Calculated properties

PBEsol run on TaMoN2 (P-3m1), (10-10) surface, 9.9 Å film finished: surface energy = 2.28 J/m^2
MACE-MPA-0 (machine-learned potential) run on LiTiO2 (I41/amd), (100) surface, 10.2 Å film finished: surface energy = 0.64 J/m^2